DFT results

Cd substituting for In in CuInTe2 (I-42d) (1 in 8) was studied in DFT-HSE06 (remark: doubtful: it includes the strain energy of another functional's geometry), where its substitution energy equals 0.56 eV.

Pt substituting for Zr (4-fold site) in Zr3GeO8 (I-42m) (1 in 12) was studied in PET-MAD-S 1.6 (machine-learned potential), where its substitution energy equals 10.86 eV.

Al_Zn (site 3 of 3) in CdZn6O7 (Imm2) (substituted fraction x = 1/12) was studied in MACE-MPA-0 (machine-learned potential), where its substitution energy equals -3.27 eV.

Sn substituting for Ta in 1T-TaS2 (P-3m1) (1 in 18) was studied in optB88-vdW (remark: doubtful: it includes the strain energy of another functional's geometry), where its substitution energy equals 3.13 eV.

Within DFT-r2SCAN, Ag_Cu in CuO (I4/m) (substituted fraction x = 1/16) is found to have a substitution energy of 0.97 eV.

Ni_Ir in Hf2MnIr (Fm-3m) (substituted fraction x = 1/8) was studied in mBEEF (remark: doubtful: it includes the strain energy of another functional's geometry), where its substitution energy equals 1.48 eV.

Within r2SCAN+SOC, Ta_Cd in tetragonal Cu2CdGeSe4 (substituted fraction x = 1/4) is found to have a substitution energy of 1.48 eV.

Within DFT-PBEsol, Co_Fe in WFe4Zn (F-43m) (substituted fraction x = 1/16) is found to have a substitution energy of 0.08 eV.

Within DFT-PBEsol, Hg_In in LaPd6In (P4/mmm) (substituted fraction x = 1/4) is found to have a substitution energy of 1.30 eV.

Si_Sn (site 1 of 2) in SnS2 (R-3m) (substituted fraction x = 1/12) was studied in rev-vdW-DF2, where its substitution energy equals -0.06 eV.

Sb_Te (3-fold site) in BaYAgTe3 (Cmcm) (substituted fraction x = 1/18) was studied in PET-MAD-S 1.6 (machine-learned potential), where its substitution energy equals 1.74 eV.

Within DFT-r2SCAN, Si_N (site 2 of 3) in Al4N3P (Pm) (substituted fraction x = 1/12) (remark: doubtful) is found to have a substitution energy of 6.13 eV.

Within DFT-r2SCAN, Au_Pd in MnCo4Pd (P2/m) (substituted fraction x = 1/6) is found to have a substitution energy of 0.47 eV.

N_S (site 2 of 3) in SnPtS3Te (P3m1) (substituted fraction x = 1/12) was studied in rev-vdW-DF2, where its substitution energy equals 3.32 eV.

Within DFT-HSE06, Si_P in In4NPAs2 (Pmm2) (substituted fraction x = 1/4) (remark: doubtful: it includes the strain energy of another functional's geometry) is found to have a substitution energy of 1.97 eV.

Ag_Pd in Mg5PdZn2 (Fmmm) (substituted fraction x = 1/4) was studied in SevenNet-0 (machine-learned potential), where its substitution energy equals 1.10 eV.